DFT results

crystal & case & functional & remark & result \\
\hline
free-standing ZrO$_{2}$ slab (parent phase: polar orthorhombic Pca21, orientation: (111), cation layers: 6) & polar axis c, with 1 × (OH⁻ added on the positive face and H⁺ added on the negative face), doped with 2 Al for Zr and 1 O vacancy per 46 Å² cell, dopants in the middle layers & r2SCAN+rVV10 & not checked against measurements & average bond-vector change from doping in cation layer 1, counting from the positively polarized face 0.02 angstrom; average bond-vector change from doping in cation layer 2, counting from the positively polarized face 0.09 angstrom; average bond-vector change from doping in cation layer 3, counting from the positively polarized face 0.57 angstrom; average bond-vector change from doping in cation layer 4, counting from the positively polarized face 0.58 angstrom; average bond-vector change from doping in cation layer 5, counting from the positively polarized face 0.35 angstrom; average bond-vector change from doping in cation layer 6, counting from the positively polarized face 0.18 angstrom \\
free-standing (101) slab of tetragonal (P42/nmc) Hf$_{0.5}$Zr$_{0.5}$O$_{2}$ with 6 cation layers & indexed on a 3.6 × 3.6 × 5.2 Å cell, Hf and Zr in alternate planes, bare, doped with 1 La for Hf and 1 interstitial H per 45 Å² cell, dopants in the outermost cation layer & r2SCAN+rVV10 & not checked against measurements & average bond-vector change from doping in cation layer 1, counting from the doped side 0.37 angstrom; average bond-vector change from doping in cation layer 2, counting from the doped side 0.12 angstrom; average bond-vector change from doping in cation layer 3, counting from the doped side 0.05 angstrom; average bond-vector change from doping in cation layer 4, counting from the doped side 0.02 angstrom; average bond-vector change from doping in cation layer 5, counting from the doped side 0.01 angstrom; average bond-vector change from doping in cation layer 6, counting from the doped side 0.01 angstrom \\
free-standing (101) slab of tetragonal (P42/nmc) HfO$_{2}$ with 6 cation layers & indexed on a 3.6 × 3.6 × 5.2 Å cell, with 2 H2O taken up on each face, doped with 1 Ti for Hf per 45 Å² cell, dopants in the middle layers & r2SCAN+rVV10 & not checked against measurements; sensitive to the arrangement of H & mean change on doping in the bond vectors of cation layer 1, counted from the face with the higher vacuum level before doping 0.04 angstrom; mean change on doping in the bond vectors of cation layer 2, counted from the face with the higher vacuum level before doping 0.08 angstrom; mean change on doping in the bond vectors of cation layer 3, counted from the face with the higher vacuum level before doping 0.13 angstrom; mean change on doping in the bond vectors of cation layer 4, counted from the face with the higher vacuum level before doping 0.17 angstrom; mean change on doping in the bond vectors of cation layer 5, counted from the face with the higher vacuum level before doping 0.11 angstrom; mean change on doping in the bond vectors of cation layer 6, counted from the face with the higher vacuum level before doping 0.05 angstrom \\
free-standing ($\bar{1}$11) slab of monoclinic (P21/c) ZrO$_{2}$ with 6 cation layers & bare, doped with 2 Gd for Zr and 1 O vacancy per 44 Å² cell, dopants in the middle layers & r2SCAN+rVV10 & not checked against measurements & mean change on doping in the bond vectors of cation layer 1, counted from the surface, mean of both faces 0.10 angstrom; mean change on doping in the bond vectors of cation layer 2, counted from the surface, mean of both faces 0.14 angstrom; mean change on doping in the bond vectors of cation layer 3, counted from the surface, mean of both faces 0.28 angstrom \\
free-standing (001) slab of monoclinic (P21/c) ZrO$_{2}$ with 6 cation layers & 2×1 cell, bare, doped with 1 Be for Zr and 1 O vacancy per 54 Å² cell, dopants in the middle layers & r2SCAN+rVV10 & not checked against measurements; the doped film is only metastable & mean change on doping in the bond vectors of cation layer 1, counted from the surface, mean of both faces 0.13 angstrom; mean change on doping in the bond vectors of cation layer 2, counted from the surface, mean of both faces 0.19 angstrom; mean change on doping in the bond vectors of cation layer 3, counted from the surface, mean of both faces 0.42 angstrom \\
free-standing ($\bar{1}$11) slab of monoclinic (P21/c) Hf$_{0.5}$Zr$_{0.5}$O$_{2}$ with 6 cation layers & Hf and Zr in alternate planes, bare, doped with 1 Ca for Hf and 1 O vacancy per 44 Å² cell, dopants in the middle layers & r2SCAN+rVV10 & not checked against measurements & mean change on doping in the bond vectors of cation layer 1, counted from the surface, mean of both faces 0.07 angstrom; mean change on doping in the bond vectors of cation layer 2, counted from the surface, mean of both faces 0.10 angstrom; mean change on doping in the bond vectors of cation layer 3, counted from the surface, mean of both faces 0.27 angstrom \\
free-standing HfO$_{2}$ slab (parent phase: polar orthorhombic Pca21, orientation: (111), cation layers: 6) & polar axis c, 1×2 cell, with 2 × (OH⁻ added on the positive face and H⁺ added on the negative face), doped with 1 Si for Hf per 90 Å² cell, dopants in the middle layers & r2SCAN+rVV10 & not checked against measurements & average bond-vector change from doping in cation layer 1, counting from the positively polarized face 0.03 angstrom; average bond-vector change from doping in cation layer 2, counting from the positively polarized face 0.06 angstrom; average bond-vector change from doping in cation layer 3, counting from the positively polarized face 0.16 angstrom; average bond-vector change from doping in cation layer 4, counting from the positively polarized face 0.06 angstrom; average bond-vector change from doping in cation layer 5, counting from the positively polarized face 0.02 angstrom; average bond-vector change from doping in cation layer 6, counting from the positively polarized face 0.01 angstrom \\
free-standing ($\bar{1}$11) slab of monoclinic (P21/c) HfO$_{2}$ with 6 cation layers & bare, doped with 2 N for O and 1 O vacancy per 44 Å² cell, dopants in the outermost cation layer & r2SCAN+rVV10 & not checked against measurements & average bond-vector change from doping in cation layer 1, counting from the doped side 0.39 angstrom; average bond-vector change from doping in cation layer 2, counting from the doped side 0.06 angstrom; average bond-vector change from doping in cation layer 3, counting from the doped side 0.01 angstrom; average bond-vector change from doping in cation layer 4, counting from the doped side 0.01 angstrom; average bond-vector change from doping in cation layer 5, counting from the doped side 0.00 angstrom; average bond-vector change from doping in cation layer 6, counting from the doped side 0.00 angstrom \\
a free-standing (-111) film of 6 cation layers cut from monoclinic (P21/c) ZrO2 & bare, doped with 1 N for O and 1 F for O per 44 Å² cell, dopants in the second cation layer & r2SCAN+rVV10 & not checked against measurements & average bond-vector change from doping in cation layer 1, counting from the doped side 0.13 angstrom; average bond-vector change from doping in cation layer 2, counting from the doped side 0.14 angstrom; average bond-vector change from doping in cation layer 3, counting from the doped side 0.03 angstrom; average bond-vector change from doping in cation layer 4, counting from the doped side 0.01 angstrom; average bond-vector change from doping in cation layer 5, counting from the doped side 0.00 angstrom; average bond-vector change from doping in cation layer 6, counting from the doped side 0.00 angstrom \\
suspended 6-cation-layer-thick TiO$_{2}$ membrane cut parallel to the (101) plane of anatase (I41/amd) & 2×1 cell, bare, doped with 2 Sm for Ti and 1 O vacancy per 39 Å² cell, dopants in the second cation layer & r2SCAN+rVV10 & not checked against measurements & average bond-vector change from doping in cation layer 1, counting from the doped side 0.43 angstrom; average bond-vector change from doping in cation layer 2, counting from the doped side 0.81 angstrom; average bond-vector change from doping in cation layer 3, counting from the doped side 0.28 angstrom; average bond-vector change from doping in cation layer 4, counting from the doped side 0.07 angstrom; average bond-vector change from doping in cation layer 5, counting from the doped side 0.03 angstrom; average bond-vector change from doping in cation layer 6, counting from the doped side 0.01 angstrom \\
a free-standing (101) film of 6 cation layers cut from tetragonal (P42/nmc) Hf0.5Zr0.5O2 & indexed on a 3.6 × 3.6 × 5.2 Å cell, Hf and Zr in alternate planes, bare, doped with 2 Y for Hf and 1 O vacancy per 45 Å² cell, dopants in the outermost cation layer & r2SCAN+rVV10 & not checked against measurements; the doped film is only metastable & average bond-vector change from doping in cation layer 1, counting from the doped side 0.40 angstrom; average bond-vector change from doping in cation layer 2, counting from the doped side 0.42 angstrom; average bond-vector change from doping in cation layer 3, counting from the doped side 0.10 angstrom; average bond-vector change from doping in cation layer 4, counting from the doped side 0.03 angstrom; average bond-vector change from doping in cation layer 5, counting from the doped side 0.01 angstrom; average bond-vector change from doping in cation layer 6, counting from the doped side 0.01 angstrom \\
a free-standing (110) film of 6 cation layers cut from rutile (P42/mnm) SnO2 & 2×1 cell, bare, doped with 1 Ge for Sn per 43 Å² cell, dopants in the outermost cation layer & r2SCAN+rVV10 & not checked against measurements & average bond-vector change from doping in cation layer 1, counting from the doped side 0.09 angstrom; average bond-vector change from doping in cation layer 2, counting from the doped side 0.02 angstrom; average bond-vector change from doping in cation layer 3, counting from the doped side 0.01 angstrom; average bond-vector change from doping in cation layer 4, counting from the doped side 0.00 angstrom; average bond-vector change from doping in cation layer 5, counting from the doped side 0.00 angstrom; average bond-vector change from doping in cation layer 6, counting from the doped side 0.00 angstrom \\